Computed values

According to DFT (r2SCAN), orthorhombic Ti3Rh2Cu2Al (Pmm2, orthorhombic) (under biaxial strain of +2.4% in the (001) plane, other dimensions fixed) (remark: doubtful: two programs disagree under PBEsol) has a total energy per atom referenced to zero strain of 13.91 meV atom⁻¹.
According to DFT (r2SCAN), monoclinic Li2AgAsSeS3 (Cm, monoclinic) (under biaxial strain of +2.4% in the (100) plane, other dimensions fixed) has a total energy per atom referenced to zero strain of 6.374 meV atom⁻¹ and a mean in-plane stress σ_∥ (positive = tensile) of 1.958 GPa.
At the AM05 level, layered hexagonal MgMoN2 (+1.5% shear deformation between [11-20] and [0001]) shows a total energy per atom referenced to zero strain of 1.194 meV atom⁻¹ and a τ_shear of 2.658 GPa.
At the DFT-PBEsol level, tetragonal KTlCl4 (I41/a, tetragonal) (+4.5% isotropic strain within the (100) plane) shows a total energy per atom referenced to zero strain of 4.962 meV atom⁻¹ and a mean in-plane stress σ_∥ (positive = tensile) of 0.595 GPa.
At the MACE-MPA-0 (machine-learned potential) level, orthorhombic Hf3InO (Cmcm, orthorhombic) (+3% isotropic strain within the (001) plane) shows a total energy per atom referenced to zero strain of 19.64 meV atom⁻¹ and a mean in-plane stress σ_∥ (positive = tensile) of 5.754 GPa.
According to DFT (r2SCAN), α-Bi (uniaxial strain ε = -0.75% along [11-20]) has a total energy per atom referenced to zero strain of 0.288 meV atom⁻¹ and a tension-positive uniaxial stress of -0.341 GPa.
At the DFT-PBEsol level, Fe5Ge (P-3m1) (+1% biaxial strain in the (11-20) plane, other dimensions held) (remark: doubtful) shows a total energy per atom referenced to zero strain of 3.194 meV atom⁻¹.
According to DFT-PBEsol, Cr4Fe2AlGa (Pmmn) (-2% biaxial strain in the (010) plane) has a total energy per atom referenced to zero strain of 14.24 meV atom⁻¹ and a mean in-plane stress σ_∥ (positive = tensile) of -10.47 GPa.
According to PET-OMAD-S (machine-learned potential), tetragonal La2AsPO8 (I-4, tetragonal) (uniaxial strain ε = +1% along [100]) (remark: doubtful: the cells may differ in a second way, such as a distortion that only some of them made, so their differences needn't come from the stated change) has a total energy per atom referenced to zero strain of -3.994 meV atom⁻¹ and a tension-positive uniaxial stress of -0.595 GPa.
According to DFT-PBEsol, SrMgSn2Se4 (Cmmm) (-1.5% biaxial strain in the (100) plane) has a total energy per atom referenced to zero strain of 4.024 meV atom⁻¹ and a mean in-plane stress σ_∥ (positive = tensile) of -1.678 GPa.
According to DFT (r2SCAN), AgAlGeO4 (I-4) (+1.2% biaxial strain in the (001) plane) has a total energy per atom referenced to zero strain of 1.047 meV atom⁻¹ and a mean in-plane stress σ_∥ (positive = tensile) of 1.027 GPa.
According to MACE-MPA-0 (machine-learned potential), BaCu2S2 (I4/mmm) (+5.4% shear strain between [001] and [100]) has a total energy per atom referenced to zero strain of 3.533 meV atom⁻¹ and a τ_shear of 1.056 GPa.
According to DFT-PBEsol, hexagonal Cu3Sn (P63/mmc, hexagonal) (-2.4% isotropic strain within the (11-20) plane) has a total energy per atom referenced to zero strain of 8.240 meV atom⁻¹ and a mean in-plane stress σ_∥ (positive = tensile) of -4.300 GPa.
At the DFT (r2SCAN) level, hexagonal La2YScO6 (P-6m2, hexagonal) (-3% strain along [0001], no Poisson relaxation) shows a total energy per atom referenced to zero strain of 20.04 meV atom⁻¹ and a tension-positive uniaxial stress of -10.82 GPa.
At the N12 level, rhombohedral BaMgAgGa (R3m, rhombohedral) (uniaxial strain ε = +3.6% along [0001]) (remark: doubtful) shows a total energy per atom referenced to zero strain of 4.465 meV atom⁻¹.
At the PET-OMat-S (machine-learned potential) level, monoclinic U2CoS5 (C2/c, monoclinic) (+1.5% isotropic strain within the (001) plane) shows a total energy per atom referenced to zero strain of 2.760 meV atom⁻¹ and a mean in-plane stress σ_∥ (positive = tensile) of 1.528 GPa.
According to DFT-PBEsol, Co3Al2 (P4/mmm) (+1% biaxial strain in the (001) plane) has a total energy per atom referenced to zero strain of 1.520 meV atom⁻¹ and a mean in-plane stress σ_∥ (positive = tensile) of 1.862 GPa.
At the DFT-PBEsol level, tetragonal TaFe6Ga (P4/mmm, tetragonal) (+3% strain along [001], no Poisson relaxation) (remark: doubtful) shows a total energy per atom referenced to zero strain of 8.240 meV atom⁻¹.
According to DFT (r2SCAN), rhombohedral Sc6WO12 (R-3, rhombohedral) (+2% strain along [1-100], no Poisson relaxation) has a total energy per atom referenced to zero strain of 3.391 meV atom⁻¹ and a tension-positive uniaxial stress of 5.210 GPa.
At the PET-OMAD-S (machine-learned potential) level, cubic SrSiO3 (Pm-3m, cubic) (-1% isotropic strain within the (001) plane) shows a total energy per atom referenced to zero strain of 2.203 meV atom⁻¹ and a mean in-plane stress σ_∥ (positive = tensile) of -3.651 GPa.
At the DFT-PBEsol level, tetragonal Fe14CoNi (I4/mmm, tetragonal) (+2% isotropic strain within the (001) plane) (remark: doubtful) shows a total energy per atom referenced to zero strain of 6.608 meV atom⁻¹.
At the r²SCAN+rVV10 level, rhombohedral Ge6SnSe8 (R-3, rhombohedral) (+2.4% shear deformation between [1-100] and [0001]) shows a total energy per atom referenced to zero strain of 0.279 meV atom⁻¹ and a τ_shear of 0.146 GPa.
At the MACE-MPA-0 (machine-learned potential) level, tetragonal Pd6AuCu (P4/mmm, tetragonal) (uniaxial strain ε = -1.2% along [001]) shows a total energy per atom referenced to zero strain of 0.497 meV atom⁻¹ and a tension-positive uniaxial stress of -0.838 GPa.
At the PET-OMat-S (machine-learned potential) level, orthorhombic NbV2W9 (Immm, orthorhombic) (+5.4% shear deformation between [010] and [001]) shows a total energy per atom referenced to zero strain of 13.94 meV atom⁻¹ and a τ_shear of 5.370 GPa.